## the reaction Al(C2H5)3(g) + 1/2 [Cu(Me-amd)]2(g) → Cu(s) + Al(Me-amd)(C2H5)2(g) + C2H4(g) + 1/2 H2(g), Me-amd: N,N'-dimethylacetamidinate
r2SCAN+rVV10//rev-vdW-DF2 results
remark: this method missed its lab check, putting depositions too far uphill
electronic energy change of the reaction, ΔE: -1.28 eV
Gibbs reaction energy at 200 °C, all gases at 1 bar each: -2.06 eV
Gibbs reaction energy at 300 °C, all gases at 1 bar each: -2.20 eV
Gibbs reaction energy at 400 °C, all gases at 1 bar each: -2.34 eV

## reaction TiCpCl3(g) + 7 SiH2I2(g) → TiSi2(s) + 7/2 SiI4(g) + 3/2 SiCl2(g) + 5/2 C2H2(g) + 7 H2(g)
r2SCAN+rVV10//rev-vdW-DF2 results
remark: this method missed its lab check, putting depositions too far uphill
electronic energy change of the reaction, ΔE: 8.98 eV
Gibbs reaction energy at 200 °C, all gases at 1 bar each: 4.94 eV
Gibbs reaction energy at 300 °C, all gases at 1 bar each: 4.21 eV
Gibbs reaction energy at 400 °C, all gases at 1 bar each: 3.46 eV

## reaction MoCp2Cl2(g) + 2 chd(g) → Mo(s) + 2 C6H6(g) + 2 CpH(g) + 2 HCl(g), chd: 1,3-cyclohexadiene
r2SCAN+rVV10//rev-vdW-DF2 results
remark: this method missed its lab check, putting depositions too far uphill
electronic energy change of the reaction, ΔE: 1.11 eV
Gibbs reaction energy at 200 °C, all gases at 1 bar each: -1.34 eV
Gibbs reaction energy at 300 °C, all gases at 1 bar each: -1.78 eV
Gibbs reaction energy at 400 °C, all gases at 1 bar each: -2.22 eV

## reaction 2 NiCp2(g) + 3 [Al(CH3)2Cl]2(g) + 31/6 H2(g) → Ni2Al3(s) + 3 Al(CH3)Cl2(g) + 4 CpH(g) + 2/3 C2H4(g) + 23/3 CH4(g)
r2SCAN+rVV10//rev-vdW-DF2 results
remark: this method missed its lab check, putting depositions too far uphill
electronic energy change of the reaction, ΔE: -4.16 eV
Gibbs reaction energy at 200 °C, all gases at 1 bar each: -6.80 eV
Gibbs reaction energy at 300 °C, all gases at 1 bar each: -7.46 eV
Gibbs reaction energy at 400 °C, all gases at 1 bar each: -8.08 eV